## hydroxylated α-Al$_{2}$O$_{3}$(0001) (15.3 bridging OH/nm²), ordered monolayer of the aminosilane C10H16F9NSi (O-H* + R-SiMe2(NMe2) → O-SiMe2R* + HNMe2, R = 1H,1H,2H,2H-perfluorohexyl), areal density 2.04 nm⁻², 2-molecule supercell
optB88-vdW on rev-vdW-DF2 geometries results
remark: not checked against measurements
reaction energy per molecule (from the uncoated surface and the gas, negative if favourable): -1.06 eV

## cubic Sc$_{2}$O$_{3}$, scandium vacancy neighboring nitrogen substituting for oxygen, charge +2, on the Sc site with 6 O at 2.08 to 2.16 Å, atom: O with 1 N at 1.27 Å and 3 Sc at 2.33 to 2.53 Å, 1.3 Å from the defect
HSE06 ΔSCF on r2SCAN geometries results
remark: such values missed their lab check
core-level O 1s binding-energy shift (relative to the perfect crystal): 4.65 eV

## amorphous In-Ga oxide (In:Ga = 1:1), Ga atom (bonded to 4 O; 2.49 Å from the defect) at interstitial H (charge +1; as a hydroxyl; nearest metals Ga at 2.4 Å, Ga at 2.5 Å, Ga at 2.5 Å, Ga at 2.6 Å and In at 3.2 Å)
r2SCAN meta-GGA results
remark: such values missed their lab check; a learned potential made the glass
quadrupole coupling C_Q of ⁷¹Ga: 16.6 MHz
field-gradient asymmetry η: 0.73

## gas-phase PtCl2(CO)2 + Cl2 → PtCl4(CO)2 oxidative addition transition state, singlet pathway
ωB97X-D3(BJ) results
remark: spin-contaminated
Cl-Cl distance (breaking bond): 2.32 Å
Cl-Cl Mayer bond order (breaking bond): 0.72
Pt-Cl distance (forming bond): 2.65 Å
Pt-Cl Mayer bond order (forming bond): 0.34

## ordered Hf$_{0.5}$Zr$_{0.5}$O$_{2}$ [Pc, no. 7], titanium substituting for hafnium neighboring fluorine substituting for oxygen, polar orthorhombic phase, Hf and Zr in alternate (001) planes, charge +2, spin 1/2, on the O site with 1 Hf and 2 Zr at a mean 2.11 Å, about C1 symmetry, nucleus: O with 1 Ti at 1.88 Å, 1 Zr at 2.28 Å and 1 Hf at 2.53 Å, 2.22 Å from the atom with the most spin
HSE06 hybrid DFT results
isotropic ¹⁷O hyperfine coupling a: -51.7 MHz
axial ¹⁷O hyperfine coupling b (A∥ = a + 2b): -63.6 MHz
quadrupole coupling eQVzz/h of ¹⁷O: -5.62 MHz
field-gradient asymmetry η: 0.53
net spin on the atom (in its Voronoi cell): 0.400 electrons
net s spin on the atom (in its PAW sphere): 0.009 electrons

## OsAl [Pm$\bar{3}$m, no. 221], Mo impurity, rich limits from the elemental reference phases or the onset of spontaneous vacancy formation, neglecting secondary compound phases
r2SCAN meta-GGA results
remark: this method missed its lab check
equilibrium activation energy of diffusion by Al vacancies, from its most stable site (Os-rich): 7.35 eV
equilibrium activation energy of diffusion by Al vacancies, from its most stable site (Al-rich): 8.62 eV

## beta-Ga$_{2}$O$_{3}$ [C2/m, no. 12], oxygen self-interstitial neighboring hafnium substituting for gallium, charge 0, spin 1/2, on the Ga site with 6 O at a mean 2.00 Å, about C1 symmetry, nucleus: Ga with 5 O at 1.86 to 2.00 Å, 2.0 Å from the atom with the most spin
DD-PBE0 on HSE06 geometries results
remark: this charge is never the stable one; the isotropic part lacks core polarization
isotropic ⁶⁹Ga hyperfine coupling a: -95.0 MHz
axial ⁶⁹Ga hyperfine coupling b (A∥ = a + 2b): -2.40 MHz

## ZnSe [F$\bar{4}$3m, no. 216], tensile loading in the [110] direction, uniaxial stress state
r2SCAN meta-GGA results
distance between the Zn-Se neighbours that the load stretches most (at 0% tensile strain): 2.454 Å
distance between the Zn-Se neighbours that the load stretches most (at 1% tensile strain): 2.461 Å
distance between the Zn-Se neighbours that the load stretches most (at 2.5% tensile strain): 2.470 Å
distance between the Zn-Se neighbours that the load stretches most (at 5% tensile strain): 2.490 Å
distance between the Zn-Se neighbours that the load stretches most (at 7.5% tensile strain): 2.511 Å
distance between the Zn-Se neighbours that the load stretches most (at 10% tensile strain): 2.534 Å

## TaN [P-6m2], free-standing 1.56 nm diameter [2-1-10] nanowire, 52 atoms per repeat, as Ta26N26
PBEsol on rescaled r2SCAN geometries results
largest atomic magnetic moment: 0.30 μB
lowest atomic magnetic moment (negative if opposed to the largest): -0.02 μB
net sum of the atomic magnetic moments (per 52-atom cell): 0.99 μB

## diffusion of the pair of substitutional Al and a vacancy on Si sites along the (110) twin boundary in MnP-type NiSi
DFT (PBEsol) results
remark: not checked against measurements
segregation energy from the same defect in bulk NiSi (negative if bound): -1.00 eV

## Ge [Fd$\bar{3}$m, no. 227], Lomer edge dislocation with an Cl interstitial, Burgers vector 1/2⟨110⟩, line along ⟨110⟩, glide plane (001), core structure: 5/7 ring, one defect per 16.1 Å of line
HSE06 on r2SCAN geometries results
remark: the same calculation in r2SCAN missed its lab check in Si; an electronic state is unsure; the crystal between the cell's cores is strongly sheared
binding energy to the dislocation (positive if they attract, charge +1): 2.31 eV

## amorphous In-Ga mixed oxide with a molar In-to-Ga ratio of 1:5, O atom (bonded to 3 Ga at 1.87 to 2.00 Å), defect-free, melt-quenched sample 7
r2SCAN meta-GGA results
remark: such values missed their lab check; a learned potential made the glass
quadrupole coupling C_Q of ¹⁷O: 3.34 MHz
field-gradient asymmetry η: 0.62

## single Ag adatom at an A step (with a square microfacet) of Zr(0001)
transition-state theory on r2SCAN+rVV10 with PBEsol's prefactor results
remark: this method missed its lab check on barriers; the slab's magnetism may be an artefact
rate per path of hopping along the step's foot (25 °C): 2.8e+07 s⁻¹
rate per path of hopping along the step's foot (100 °C): 2.7e+08 s⁻¹
rate per path of hopping along the step's foot (250 °C): 3.5e+09 s⁻¹
rate per path of hopping along the step's foot (400 °C): 1.5e+10 s⁻¹

## reaction Ti(CH3)2Cp2* → Ti(cyclo[CCHCHCHCH])(CH3)2(Cp)* + H* on N/Ti-terminated TiN(100)
r2SCAN+rVV10//rev-vdW-DF2 results
remark: the same calculation in rev-vdW-DF2 missed its lab check
activation barrier from the adsorbed reactant: 1.07 eV
energy of the transition state relative to the gas-phase reactant: -0.01 eV

## thermal ALD of Cu on Cu(111) from Cu(P(CH$_{3}$)$_{3}$)Cp, then O$_{3}$, doses: 10 Pa for 2 s then 100 Pa for 10 s, with 5 s purges
a mean-field microkinetic model on r2SCAN+rVV10//rev-vdW-DF2 (worse than guessing on published processes) results
remark: this model missed its lab check; the growth of metal is probably false, as such processes give oxides; the precursor already loosens a ligand as it lands; the model has no sink for the precursor's carbon, so any that stays limits growth; saturation is unsure, as dense layers rebuild the surface
lowest temperature of the ALD window (scanned from 50 to 400 °C): 225 °C

## reaction Al(CH3)2Cl* → Al(CH3)Cl* + CH3* on Al-terminated γ-TiAl(110) precovered with 8.8 Cl per nm², slab cell with a surface area of 1.37 nm²
harmonic transition-state theory on r2SCAN+rVV10//rev-vdW-DF2 results
remark: the same calculation in rev-vdW-DF2 missed its lab check on clean surfaces' barriers; the layer has a lower arrangement that the search missed; the barrier may be far too high, as the path may not begin at the reactant's lowest pose; the saddle has no imaginary mode on a rigid slab; the surface itself rearranges; counts from the reactant's rearranged layer; the top may be too high, as its layer is in a higher form than the reactant's; the search may have missed a lower arrangement of the layer; may include a further rebuilding of the surface; the layer is metastable; the saddle is mainly another motion than the bond's breaking; the slab's lower magnetic state isn't used; may be too fast, as any rise to the separated fragments isn't counted
log10 of the reaction probability per collision from the gas (300 °C, if the layer doesn't block it): -17.7